Computed values

## calcioaravaipaite (Ca2PbAlF9)
r2SCAN+rVV10 results
mean phonon frequency ⟨ω⟩ for Ca atoms: 241 1/cm
mean phonon frequency ⟨ω⟩ for Pb atoms: 74 1/cm
mean phonon frequency ⟨ω⟩ for Al atoms: 463 1/cm
mean phonon frequency ⟨ω⟩ for F atoms: 297 1/cm

## SrAlRuO6 in P312
r2SCAN results
mean phonon frequency ⟨ω⟩ for Sr atoms: 113 1/cm
mean phonon frequency ⟨ω⟩ for Al atoms: 392 1/cm
mean phonon frequency ⟨ω⟩ for Ru atoms: 265 1/cm
mean phonon frequency ⟨ω⟩ for O atoms: 440 1/cm

## Na3BiO3 in I-43m, No. 217
r2SCAN results
mean phonon frequency ⟨ω⟩ for Na atoms: 201 1/cm
mean phonon frequency ⟨ω⟩ for Bi atoms: 113 1/cm
mean phonon frequency ⟨ω⟩ for O atoms: 353 1/cm

## Cu2O3 in Ia-3, No. 206
r2SCAN results
⟨ω_ph⟩: 341 1/cm
Debye temperature θ_D from the average phonon frequency: 654 K
max. phononic bandgap width: 23 1/cm
zero-point energy correction: 63.4 meV atom⁻¹
specific heat at constant volume at 298 K: 0.558 kJ/(kg K)

## Sr2Sn(OH)8 in P2_1/c, No. 14
r2SCAN results
mean phonon frequency ⟨ω⟩ for Sr atoms: 130 1/cm
mean phonon frequency ⟨ω⟩ for Sn atoms: 199 1/cm
mean phonon frequency ⟨ω⟩ for O atoms: 384 1/cm
mean phonon frequency ⟨ω⟩ for H atoms: 1651 1/cm

## Cs2Se in Pnma
r2SCAN+rVV10 results
mean phonon frequency ⟨ω⟩ for Cs atoms: 54 1/cm
mean phonon frequency ⟨ω⟩ for Se atoms: 87 1/cm

## Ag2NiMnO4 in P2/m, No. 10
r2SCAN+U results
mean phonon frequency ⟨ω⟩ for Ag atoms: 127 1/cm
mean phonon frequency ⟨ω⟩ for Ni atoms: 237 1/cm
mean phonon frequency ⟨ω⟩ for Mn atoms: 329 1/cm
mean phonon frequency ⟨ω⟩ for O atoms: 465 1/cm

## AuGaSe2 in P4_2/m, No. 84
r2SCAN+rVV10 results
mean phonon frequency ⟨ω⟩ for Au atoms: 74 1/cm
mean phonon frequency ⟨ω⟩ for Ga atoms: 169 1/cm
mean phonon frequency ⟨ω⟩ for Se atoms: 158 1/cm